Computed values

bixbyite indium oxide [Ia-3, no. 206], Zn_In–H_i complex, charge +1, spin 1/2, on the In site with 6 O at a mean 2.19 Å, about C1 symmetry, nucleus: In with 6 O at 2.12 to 2.27 Å, 2.27 Å from the atom with the most spin / r²SCAN on HSE06 geometries / e²Qq/h of ¹¹⁵In: 170 MHz / Voronoi spin population of the atom: -0.005 electrons
InGaZnO4 [P2/m], Re on Ga's site, Ga and Zn ordered in rows, charge +3, spin 1/2, about Cs symmetry, nucleus: In with 6 O at 2.14 to 2.38 Å, 3.74 Å from the atom with the most spin / PBEsol on HSE06 geometries / e²Qq/h of ¹¹⁵In: 227 MHz / Voronoi spin population of the atom: 0.007 electrons